DFT results

one-shot HSE06 on r2SCAN+rVV10 orbitals and geometries gives a t-ZrO$_{2}$ (112) slab in vacuum (P42/nmc, 8 cation layers) (hkl for a 3.6 × 3.6 × 5.2 Å cell, 3 O_ads (peroxo) per 37 Å² cell per side) (remark: not checked against measurements) an E$_{surf}$ (mean of both faces, relative to the crystal and free O2 at 0 K) of 2.17 J m-2, a formation energy relative to monoclinic P21/c bulk and gas-phase O$_{2}$ at 0 K of 722.5 meV per cation, an energy of the parent bulk crystal relative to the bulk monoclinic (P21/c) phase of 96.6 meV per cation, a reaction energy per O added to the bare film as a peroxide from O$_{2}$ (negative if favourable) of 0.434 eV and an ionisation energy change ΔIE from the bare film (bulk band-edge reference, two-face average) of 2.46 eV. scalar-relativistic r2SCAN predicts that the Mn–Ta pair (neutral atoms, isolated) (classical trajectories on the repulsive branch of the lowest potential curve found, at the stated c.m. energy) (remark: not checked against measurements) has a MTCS at 100 eV of 3.77 Å², a MTCS at 300 eV of 2.54 Å², a MTCS at 1000 eV of 1.50 Å² and a MTCS at 3000 eV of 0.831 Å². r2SCAN with semicore states predicts that a Ga atom (bonded to 5 O at 1.85 to 2.19 Å) in a-In-Ga-O (cation ratio In:Ga = 1:5) (quenched sample no. 1, free of defects) (remark: such values missed their lab check; a learned potential made the glass) has a ⁷¹Ga QCC (C_Q) of 12.6 MHz. r2SCAN+rVV10 gives NiCp2 adsorbed on amorphous SiO2 with 4.1 OH per nm² (associative (non-dissociative) adsorption at 0.69 nm⁻²) (remark: one small patch, and a learned potential made the glass; the surface is metastable, as it has a lower form) an energy cost of deforming the surface to its adsorbed geometry of 0.12 eV, an adsorbate strain energy (distortion/interaction analysis) of 0.02 eV, an adsorbate-surface interaction energy E$_{int}$ at the adsorbed geometry of -0.99 eV and a nonlocal correlation contribution to the adsorption energy (dispersion) of -0.49 eV. hybrid DFT (HSE06) predicts that 1T-PtS$_{2}$ (monolayer, free-standing), defect: Bi adatom (remark: the defect holds the carrier little better than the perfect sheet does; such values missed their lab check) has a double donor level (2+/1+) above E$_{v}$ of -0.22 eV, a double donor level (2+/1+) below E$_{c}$ of 2.91 eV and a Fermi-level position of the +2/+1 charge-state transition, with the vacuum level as zero of -7.24 eV. PBE0-D3(BJ) on r2SCAN+rVV10 geometries predicts that the reaction Zr-O + HF → Zr-F + H-O of one molecule with one Zr-O bond in amorphous Zr2Al2O7 (at one 2.03 Å bond picked for a low transition state, with the attacked Zr bonded to 7 O, and the leaving O to 1 Al and 2 Zr at angles of 104° and 129° to the bond) (remark: a learned potential made the glass) has a computed band gap at Γ of the host cell before the molecule is added of 5.81 eV. DFT (LDA) predicts that a 4-layer stack of MoSi2N4 in AbBcBbA BcCaCcB AbBcBbA BcCaCcB stacking (sites lettered from the bottom, anions in capitals) (remark: not checked against measurements) has an interplanar spacing across the van der Waals gap between layers 1 and 2 from the bottom of 2.998 Å, an interplanar spacing across the van der Waals gap between layers 2 and 3 from the bottom of 2.995 Å and an interplanar spacing across the van der Waals gap between layers 3 and 4 from the bottom of 2.998 Å. rev-vdW-DF2 predicts that Ti(CH3)Cl3 adsorbed on N/Ti-terminated TiN(100) has a change in zero-point energy upon adsorption of 0.04 eV, a Bader net charge Q$_{ads}$ of -0.83 e, an adsorption-induced work function shift Δφ for a surface area of 1.07 nm² per adsorbate of 0.98 eV and a highest harmonic vibrational frequency of the adsorbate of 3004 cm-1. optB88-vdW//rev-vdW-DF2 predicts that the reaction CH3C(CH)CHC(CH2)CH3* → CH3C(CH)CHC(CH)CH3* + H* on Ru(10-15) (remark: not checked against measurements) has a reaction energy for separately adsorbed reactants and products of -0.40 eV. harmonic transition-state theory on rev-vdW-DF2 gives the reaction Zn(C2H5)2F* → Zn(C2H5)2* + F* on Mo(110) (remark: this method missed its lab check on barriers; the path may not begin at the reactant's pose; no saddle was found on the path) a lg(k$_{rev}$/s⁻¹) at 300 °C, site-normalised, unit coverages of 11.5. RPBE gives the migration of a substitutional Sn impurity atom into a neighboring V_Rh in Rh (elemental rhodium) (Fm-3m, cubic) (migration path of 2.69 Å, initial-to-final site vector (0, 0.5, 0.5) in crystal coordinates) (remark: not checked against measurements) a migration barrier of 0.70 eV. HSE06 ΔSCF on r2SCAN+rVV10 geometries gives a Cl atom (bonded to Zr) of intact adsorbed ZrCl4 on beta-Si$_{3}$N$_{4}$ (0001) (clean surface) (surface coverage 0.67 nm⁻²) (remark: its lab check passed, but had no case like this; the surface is metastable, as it has a lower form) a Cl 2p3/2 core-level binding energy (CLBE, from the surface's pre-adsorption vacuum level, aligned to one measured peak) of 203.76 eV. hybrid DFT (HSE06) gives monoclinic (P21/c) Hf0.5Zr0.5O2 with N on 1.56% of the anion sites and F on 1.56% of the anion sites (σ = 0, single SQS configuration, Hf$_{16}$Zr$_{16}$O$_{62}$NF) a ⟨ε^S⟩, static relative permittivity of 18.0, a smallest principal value of ε$_{r}$^S (static) of 15.3, an ε$_{2}$^S (static, ε$_{1}$^S ≤ ε$_{2}$^S ≤ ε$_{3}$^S, principal values) of 18.6 and a highest principal component of the static clamped-strain permittivity of 20.0. HSE06 on r2SCAN geometries gives an O atom (neighbours Ga at 1.77 Å (which has 3 O), Ga at 1.88 Å (5 O), Zn at 2.00 Å (4 O); 3.02 Å from the defect) at an O vacancy (charge +1; the missing O was bonded to 2 Ga and 1 Zn; nearest metals Ga at 1.8 Å, Ga at 1.8 Å, Zn at 2.4 Å, Ga at 3.9 Å and In at 3.9 Å) in amorphous InGaZnO4 (remark: a learned potential made the glass; this form is never the stable one in HSE06) a s-orbital spin population in the atom's PAW sphere of 0.003 electrons and a p-orbital spin population in the atom's PAW sphere of 0.062 electrons. HSE06 ΔSCF on r2SCAN+rVV10 geometries predicts that an F atom (bonded to C; F-C 1.36 Å; one of 4 alike) of intact adsorbed hexafluorobutadiene on hydroxylated m-HfO$_{2}$(-111) slab with 2.3 singly coordinated and 2.3 bridge-bonded OH groups per nm² of surface (surface coverage 0.76 nm⁻²) (remark: not checked against measurements; a bond of the surface opens) has a F 1s binding energy shift vs. C-bonded F in gaseous C$_{4}$F$_{6}$ (F–C bond length 1.35 Å) of -2.07 eV. HISS predicts that a substitutional chlorine impurity (Cl_O) in amorphous In-Ga-Zn-O of composition In:Ga:Zn = 2:3:1 (mean over sites, E$_{F}$ = E$_{CBM}$, vs. ½Cl$_{2}$ and ½O$_{2}$) (remark: a learned potential made the glass; not checked against measurements; some of its traps are shallow in r2SCAN, and may ionise in a larger cell) has an E$_{form}$, charge state -1 of 3.13 eV.